With MACE-MPA-0 (machine-learned potential), we obtain for Cd1 Mg4 O6 Zn1 (space group No. 6) ((001)-plane biaxial strain: +0.5%) an energy relative to the unstrained cell of 0.500 meV/atom and a mean in-plane stress, positive in tension of 1.521 GPa.
With SevenNet-0 (machine-learned potential), we obtain for WAl4 (space group I4/m) (+2.4% biaxial strain in the (100) plane) an energy relative to the unstrained cell of 3.269 meV/atom and a mean in-plane stress, positive in tension of 1.304 GPa.
With CHGNet 0.3.0 (machine-learned potential), we obtain for B2 lithium auride (+3% shear, axes [001] and [110]) an energy relative to the unstrained cell of 0.813 meV/atom and a shear stress of 0.539 GPa.
Calculations on B1 In1 P2 (space group No. 160) ((0001)-plane biaxial strain: +2.4%) with PET-MAD-S 1.6 (machine-learned potential) yield an energy relative to the unstrained cell of 9.410 meV/atom and a mean in-plane stress, positive in tension of 3.434 GPa.
With SevenNet-0 (machine-learned potential), we obtain for Ni6 Si2 Y3 (space group No. 229) (+2.4% [111] uniaxial strain, lateral dimensions fixed) an energy relative to the unstrained cell of 5.053 meV/atom and a uniaxial stress, positive in tension of 4.270 GPa.
With MACE-MPA-0 (machine-learned potential), we obtain for Ni1 Pd2 Pt1 Si4 (space group No. 99) ((001)-plane biaxial strain: -1.2%) an energy relative to the unstrained cell of 3.303 meV/atom and a mean in-plane stress, positive in tension of -3.261 GPa.
Calculations on ferroelectric lithium tantalate (+1.6% [0001] uniaxial strain, lateral dimensions fixed) with PET-OMat-S (machine-learned potential) yield an energy relative to the unstrained cell of 2.252 meV/atom and a uniaxial stress, positive in tension of 4.073 GPa.
With GFN1-xTB (tight binding), we obtain for Ge1 Si5 (space group No. 6) (+3.6% shear, axes [010] and [001]) an energy relative to the unstrained cell of 3.608 meV/atom and a shear stress of 1.433 GPa.
Calculations on TiSi2-type titanium digermanide (+3% shear, axes [001] and [010]) with PET-OMAD-S (machine-learned potential) yield an energy relative to the unstrained cell of 2.789 meV/atom and a shear stress of 1.963 GPa.
With PBE+D3(BJ), we obtain for zirconium trichloride (ZrCl3) (space group No. 193) (ε_[1-100] = +0.75%, uniaxial) an energy relative to the unstrained cell of 0.018 meV/atom and a uniaxial stress, positive in tension of 0.144 GPa.
With PET-MAD-S 1.6 (machine-learned potential), we obtain for a sheet of Ti3Se5S (+0.5% biaxial strain in its plane) an energy relative to the unstrained cell of 0.475 meV/atom and a mean in-plane stress, positive in tension of 0.419 N/m.
Calculations on Mo2 Nb1 Se8 W1 (space group No. 25) ((010)-plane biaxial strain: +1.6%) with PBE+D3(BJ) yield an energy relative to the unstrained cell of 6.554 meV/atom and a mean in-plane stress, positive in tension of 3.283 GPa.
Calculations on Au4In3Sn (space group Pmm2) (-3.6% uniaxial strain along [001]) with DFT (PBE) (remark: doubtful) yield an energy relative to the unstrained cell of 4.578 meV/atom.
Calculations on In3Ga3P5As (space group P3m1) (+3% shear strain between [1-100] and [0001]) with GFN1-xTB (tight binding) yield an energy relative to the unstrained cell of 1.403 meV/atom and a shear stress of 0.609 GPa.
Calculations on Au2 S4 W1 (space group No. 111) (ε_[110] = +1.5%, uniaxial) with PET-OMat-S+D3(BJ) (machine-learned potential) yield an energy relative to the unstrained cell of 0.744 meV/atom and a uniaxial stress, positive in tension of 0.593 GPa.
With MACE-MPA-0+D3(BJ) (machine-learned potential), we obtain for Mg3CdO4 (space group Pm-3m) (-1.5% biaxial strain in the (111) plane, other dimensions held) an energy relative to the unstrained cell of 5.786 meV/atom and a mean in-plane stress, positive in tension of -6.042 GPa.
Calculations on SnGe7 (space group P3m1) (+3% biaxial strain in the (0001) plane, other dimensions held) with DFT (PBEsol) (remark: doubtful) yield an energy relative to the unstrained cell of 18.83 meV/atom.
Calculations on Ge3 Si1 (space group No. 8) (under biaxial strain of +3% in the (001) plane, other dimensions fixed) with GFN1-xTB (tight binding) yield an energy relative to the unstrained cell of 20.31 meV/atom and a mean in-plane stress, positive in tension of 4.155 GPa.
With MACE-MPA-0 (machine-learned potential), we obtain for zinc sulphide (ZnS) (space group No. 156) ((0001)-plane biaxial strain: -1.2%) an energy relative to the unstrained cell of 2.776 meV/atom and a mean in-plane stress, positive in tension of -1.866 GPa.
With DFT (PBEsol), we obtain for lanthanum yttrium oxide (LaYO3) (space group No. 164) ((0001)-plane biaxial strain: +1.5%) an energy relative to the unstrained cell of 4.873 meV/atom and a mean in-plane stress, positive in tension of 3.617 GPa.
With DFT (PBEsol), we obtain for Ge2 Ni1 Pt1 (space group No. 26) ((001)-plane biaxial strain: +3.6%) (remark: doubtful) an energy relative to the unstrained cell of 17.98 meV/atom.
With r²SCAN+D3(BJ), we obtain for Sr2ScTaO6 (space group C2/c) (+1.5% biaxial strain in the (001) plane) an energy relative to the unstrained cell of 5.581 meV/atom and a mean in-plane stress, positive in tension of 4.819 GPa.
With PBE+D3(BJ), we obtain for platinum disulfide (PtS2) (space group No. 164) ((0001)-plane biaxial strain: +1%) an energy relative to the unstrained cell of 2.607 meV/atom and a mean in-plane stress, positive in tension of 2.417 GPa.
With PET-OMat-S (machine-learned potential), we obtain for C2 Hf3 N2 Zr1 (space group No. 12) (under biaxial strain of +2.4% in the (001) plane, other dimensions fixed) an energy relative to the unstrained cell of 24.24 meV/atom and a mean in-plane stress, positive in tension of 12.53 GPa.
Calculations on HgZnS2 (space group R3m) (+1% biaxial strain in the (0001) plane) with PET-OMat-S (machine-learned potential) yield an energy relative to the unstrained cell of 1.524 meV/atom and a mean in-plane stress, positive in tension of 1.028 GPa.
With DFT (PBEsol), we obtain for Zr2NbN3 (space group P-3m1) (-2% biaxial strain in the (0001) plane) (remark: doubtful) an energy relative to the unstrained cell of 13.15 meV/atom.
Calculations on naquite (iron monosilicide) (under biaxial strain of +2% in the (111) plane, other dimensions fixed) with PET-MAD-S 1.6 (machine-learned potential) yield an energy relative to the unstrained cell of 13.54 meV/atom and a mean in-plane stress, positive in tension of 9.541 GPa.
Calculations on Cd3 Pt3 Sn2 (space group No. 6) ((001)-plane biaxial strain: -2%) with MACE-MPA-0 (machine-learned potential) yield an energy relative to the unstrained cell of 4.381 meV/atom and a mean in-plane stress, positive in tension of -1.725 GPa.
With PET-OMAD-S+D3(BJ) (machine-learned potential), we obtain for Bi1 Cu3 S3 (space group No. 148) ((0001)-plane biaxial strain: -1.6%) an energy relative to the unstrained cell of 3.343 meV/atom and a mean in-plane stress, positive in tension of -1.907 GPa.
With PET-MAD-S 1.6+D3(BJ) (machine-learned potential), we obtain for Ge1 S3 Se1 Sn1 (space group No. 156) ((0001)-plane biaxial strain: -1.5%) an energy relative to the unstrained cell of 5.229 meV/atom and a mean in-plane stress, positive in tension of -2.613 GPa.
With rev-vdW-DF2, we obtain for Ge3 Se4 Sn1 (space group No. 8) (+2.25% shear, axes [001] and [010]) an energy relative to the unstrained cell of 1.806 meV/atom and a shear stress of 1.010 GPa.
Calculations on Ag1 Li1 S1 (space group No. 63) (under biaxial strain of +2% in the (010) plane, other dimensions fixed) with PET-OMAD-S (machine-learned potential) yield an energy relative to the unstrained cell of 2.309 meV/atom and a mean in-plane stress, positive in tension of 0.986 GPa.